First-principles data

crystal	space group	case	theory	remark	result
Sc2PbB2S7	R32	-	HSE03	-	calculated band gap 2.95 eV
Co2BaCO	Fmmm	-	DFT (PBE)	-	lattice constant a 8.645 Å; lattice constant b 8.869 Å; lattice constant c 9.039 Å; density 5.429 g/cm³; mean distance to the nearest neighbour 2.063 Å
SnPbSSe	P4/mmm	+1% uniaxial deformation along [110]	PET-OMat-S (machine-learned potential)	-	energy relative to the unstrained cell 0.910 meV/atom; uniaxial stress, positive in tension 1.059 GPa
beta-lithium aluminide	-	biaxially strained by +1% in the (111) plane	DFT (r2SCAN)	without LO-TO splitting	highest zone-center phonon frequency 367 cm-1